| Compound | System | Method | Remark | ¹⁷O quadrupolar coupling constant C_Q [MHz] |
|---|---|---|---|---|
| low-density a-InGaZnO4 (ρ = 4.75 g/cm³) | O atom (bonded to 1 In, 1 Ga and 1 Zn; 3.49 Å from the defect) at an O vacancy (charge +2; the missing O was bonded to 1 In, 1 Ga and 1 Zn; nearest metals Zn at 1.9 Å, In at 2.2 Å, Ga at 2.5 Å, Ga at 3.2 Å and Ga at 3.3 Å) | HSE06 on r²SCAN geometries | such values missed their lab check; a learned potential made the glass | 4.75 |